Simulation summary

r2SCAN+rVV10 predicts that rhombohedral cesium magnesium cadmium bromide Cs2MgCdBr6 (R-3m) has a number of electrons in occupied 5p states per Cs atom of 6.0, an occupied Cs 5p band center relative to the valence band maximum of -6.53 eV, a number of electrons in occupied 4d states per Cd atom of 10, an occupied Cd 4d band center relative to the valence band maximum of -7.21 eV, a number of electrons in occupied 4p states per Br atom of 5.7 and an occupied Br 4p band center relative to the valence band maximum of -1.24 eV.

r²SCAN gives orthorhombic intermetallic VCo5 (Cmmm) a number of electrons in occupied 3d states per V atom of 4.0, a vanadium 3d band centre (filled states only, Fermi level at zero) of -2.77 eV, a number of electrons in occupied 3d states per Co atom of 7.8 and a cobalt 3d band centre (filled states only, Fermi level at zero) of -2.84 eV.

r²SCAN gives Pd4CuSb (C2/m) a number of electrons in occupied 5p states per Sb atom of 3.2 and an antimony 5p band centre (filled states only, Fermi level at zero) of -4.87 eV.

r²SCAN predicts that tetragonal Lu2Ba3O5S (P4/mmm) has a number of electrons in occupied 5p states per Ba atom of 5.9, an occupied Ba 5p band center relative to the valence band maximum of -11.86 eV, a number of electrons in occupied 5d states per Lu atom of 1.4, an occupied Lu 5d band center relative to the valence band maximum of -2.78 eV, a number of electrons in occupied 4f states per Lu atom of 14 and an occupied Lu 4f band center relative to the valence band maximum of -2.06 eV.

r²SCAN gives ScMg3Rh3 (Cmmm) a number of electrons in occupied 3d states per Sc atom of 1.8, a scandium 3d band centre (filled states only, Fermi level at zero) of -2.34 eV, a number of electrons in occupied 4d states per Rh atom of 8.8 and a rhodium 4d band centre (filled states only, Fermi level at zero) of -2.18 eV.

r2SCAN+rVV10 gives triclinic C12H14ClN4O7Re (P-1) a number of electrons in occupied 5d states per Re atom of 5.7, an occupied Re 5d band center relative to the valence band maximum of -2.25 eV, a number of electrons in occupied 2p states per C atom of 2.6, an occupied C 2p band center relative to the valence band maximum of -5.12 eV, a number of electrons in occupied 2p states per O atom of 4.6 and an occupied O 2p band center relative to the valence band maximum of -4.30 eV.

r²SCAN gives orthorhombic ZnAsF7 (Imma) a number of electrons in occupied 3d states per Zn atom of 9.9, an occupied Zn 3d band center relative to the valence band maximum of -3.10 eV, a number of electrons in occupied 4s states per As atom of 0.6, an occupied As 4s band center relative to the valence band maximum of -9.84 eV, a number of electrons in occupied 4p states per As atom of 0.9 and an occupied As 4p band center relative to the valence band maximum of -6.05 eV.

r2SCAN+rVV10 gives orthorhombic sodium silver bromide Na2Ag2Br5 (Ima2) a number of electrons in occupied 4d states per Ag atom of 9.8, a silver 4d band centre (filled states only, Fermi level at zero) of -2.84 eV, a number of electrons in occupied 4p states per Br atom of 5.6 and a bromine 4p band centre (filled states only, Fermi level at zero) of -2.23 eV.

r2SCAN+rVV10 predicts that triclinic C4H16Br3CeO4 (P-1) has a number of electrons in occupied 2p states per C atom of 3.0, an occupied C 2p band center relative to the valence band maximum of -6.82 eV, a number of electrons in occupied 2p states per O atom of 4.4, an occupied O 2p band center relative to the valence band maximum of -6.05 eV, a number of electrons in occupied 4p states per Br atom of 5.5 and an occupied Br 4p band center relative to the valence band maximum of -2.80 eV.

r²SCAN gives La5Ir2In (I4/mcm) a number of electrons in occupied 5s states per In atom of 1.2, an indium 5s band centre (filled states only, Fermi level at zero) of -5.32 eV, a number of electrons in occupied 5p states per In atom of 2.3 and an indium 5p band centre (filled states only, Fermi level at zero) of -1.08 eV.

r²SCAN predicts that rhombohedral nickel gold silicide Ni2AuSi4 (R-3m) has a number of electrons in occupied 3d states per Ni atom of 8.9, a nickel 3d band centre (filled states only, Fermi level at zero) of -3.53 eV, a number of electrons in occupied 5d states per Au atom of 9.5, a gold 5d band centre (filled states only, Fermi level at zero) of -5.44 eV, a number of electrons in occupied 3p states per Si atom of 2.9 and a silicon 3p band centre (filled states only, Fermi level at zero) of -4.78 eV.

r²SCAN gives orthorhombic intermetallic TiNbSn (Cmcm) a number of electrons in occupied 3d states per Ti atom of 2.9, a titanium 3d band centre (filled states only, Fermi level at zero) of -1.54 eV, a number of electrons in occupied 4d states per Nb atom of 4.4, a niobium 4d band centre (filled states only, Fermi level at zero) of -1.89 eV, a number of electrons in occupied 5s states per Sn atom of 1.3 and a tin 5s band centre (filled states only, Fermi level at zero) of -8.25 eV.

r²SCAN gives rhombohedral intermetallic Sr2Ag6Zn3 (R-3c) a number of electrons in occupied 4d states per Ag atom of 9.9, a silver 4d band centre (filled states only, Fermi level at zero) of -5.08 eV, a number of electrons in occupied 3d states per Zn atom of 10 and a zinc 3d band centre (filled states only, Fermi level at zero) of -7.59 eV.

r²SCAN predicts that tetragonal Si2BP (I-42d) has a number of electrons in occupied 3p states per Si atom of 2.4, an occupied Si 3p band center relative to the valence band maximum of -4.78 eV, a number of electrons in occupied 2p states per B atom of 3.0, an occupied B 2p band center relative to the valence band maximum of -3.49 eV, a number of electrons in occupied 3p states per P atom of 3.7 and an occupied P 3p band center relative to the valence band maximum of -4.41 eV.

r²SCAN predicts that tetragonal intermetallic Ca2Cu3AuGa4 (P-4m2) has a number of electrons in occupied 4p states per Ga atom of 2.7 and a gallium 4p band centre (filled states only, Fermi level at zero) of -2.76 eV.

r²SCAN gives Sillén-type BaBiO2Br (Cmcm) a number of electrons in occupied 2p states per O atom of 5.1, an occupied O 2p band center relative to the valence band maximum of -1.91 eV, a number of electrons in occupied 4p states per Br atom of 5.7 and an occupied Br 4p band center relative to the valence band maximum of -1.81 eV.

r²SCAN predicts that monoclinic intermetallic Y8CoAu2 (C2/m) has a number of electrons in occupied 4d states per Y atom of 2.1, an yttrium 4d band centre (filled states only, Fermi level at zero) of -1.30 eV, a number of electrons in occupied 3d states per Co atom of 7.8, a cobalt 3d band centre (filled states only, Fermi level at zero) of -1.91 eV, a number of electrons in occupied 5d states per Au atom of 9.5 and a gold 5d band centre (filled states only, Fermi level at zero) of -5.01 eV.

r²SCAN predicts that tetragonal intermetallic RhPtAg (P4/nmm) has a number of electrons in occupied 4d states per Rh atom of 8.1, a rhodium 4d band centre (filled states only, Fermi level at zero) of -3.03 eV, a number of electrons in occupied 5d states per Pt atom of 9.0, a platinum 5d band centre (filled states only, Fermi level at zero) of -3.20 eV, a number of electrons in occupied 4d states per Ag atom of 9.9 and a silver 4d band centre (filled states only, Fermi level at zero) of -4.57 eV.

r²SCAN predicts that Pt3Ag (Cmmm) has a number of electrons in occupied 5d states per Pt atom of 9.0, a platinum 5d band centre (filled states only, Fermi level at zero) of -3.04 eV, a number of electrons in occupied 4d states per Ag atom of 9.8 and a silver 4d band centre (filled states only, Fermi level at zero) of -4.29 eV.

r²SCAN gives orthorhombic lanthanum platinum oxide La2PtO4 (Cmce) a number of electrons in occupied 5d states per La atom of 1.2, an occupied La 5d band center relative to the valence band maximum of -2.86 eV, a number of electrons in occupied 4f states per La atom of 0.2, an occupied La 4f band center relative to the valence band maximum of -1.92 eV, a number of electrons in occupied 5d states per Pt atom of 8.3 and an occupied Pt 5d band center relative to the valence band maximum of -2.53 eV.

r2SCAN+rVV10 predicts that LiTlBaBr4 (P21/m) has a number of electrons in occupied 6s states per Tl atom of 2.0, an occupied Tl 6s band center relative to the valence band maximum of -3.17 eV, a number of electrons in occupied 6p states per Tl atom of 0.8, a number of electrons in occupied 5p states per Ba atom of 6.0, an occupied Ba 5p band center relative to the valence band maximum of -11.40 eV and a number of electrons in occupied 4p states per Br atom of 5.7.

r²SCAN gives tetragonal intermetallic Hf2Pt9Ga (P4/mmm) a number of electrons in occupied 4p states per Ga atom of 2.1 and a gallium 4p band centre (filled states only, Fermi level at zero) of -4.97 eV.

r²SCAN gives orthorhombic intermetallic Ca2AgAu2Zn (Ibam) a number of electrons in occupied 4d states per Ag atom of 9.9, a silver 4d band centre (filled states only, Fermi level at zero) of -4.96 eV, a number of electrons in occupied 5d states per Au atom of 9.8, a gold 5d band centre (filled states only, Fermi level at zero) of -4.84 eV, a number of electrons in occupied 3d states per Zn atom of 10 and a zinc 3d band centre (filled states only, Fermi level at zero) of -7.62 eV.

r²SCAN predicts that K3AmF8 (I4/mmm) has a number of electrons in occupied 2p states per F atom of 5.5 and an occupied F 2p band center relative to the valence band maximum of -1.94 eV.